Within rev-vdW-DF2, the elementary step MoCl5* + Al* → MoCl4* + AlCl* on Mo(321) (remark: the barrier may be far too high, as the path may not begin at the reactant's lowest pose) is found to have a stretched Mo-Cl bond length in the TS geometry (bond breaking) of 2.89 Å, a transition-state Cl–Al distance for the bond being formed of 2.50 Å, an absolute value of the transition-state imaginary frequency, frozen slab of 70 cm^-1, a net charge on the adsorbate at the saddle point (Bader partitioning) of -1.10 e and a ZPVE correction to the forward barrier height of -0.01 eV.